[r2SCAN+rVV10] clean Cu(100) slab, etch step CH3Cl(g) → CH3 (on 2 Cu) + Cl (on 4 Cu) (CH3Cl breaking its C-Cl bond), 1.01 nm² surface cell: zero-point vibrational energy correction to the barrier from the adsorbed state = -0.11 eV, ZPVE correction to the saddle-point energy relative to isolated reactants = -0.08 eV, ZPE correction to the adsorption energy before reaction = 0.02 eV, ZPE correction to the reaction energy (separated reactants → product) = -0.07 eV
[PBE0-D3(BJ)//ωB97X-D3(BJ)] gaseous AsS2, name: arsenic disulfide (remark: not checked against measurements): IP_vert = 9.28 eV, adiabatic ionization energy (rearranged cation) = 7.94 eV, VEA = 2.86 eV, adiabatic electron affinity EA_ad = 3.21 eV, anion vertical detachment energy = 3.36 eV